Simulation summary

PBEsol run on CoPtF6 (R-3, rhombohedral), (10-10)-plane biaxial strain: +1.6% finished: net magnetization = 0.38 μ_B/atom